With MACE-MPA-0 (machine-learned potential), we obtain for CoIn6Bi2 (P-62m) a volume per atom of 26 Å³/atom. With HSE06+D3, we obtain for MoW3S4Se4 (Pm) a volume per atom of 19 Å³/atom.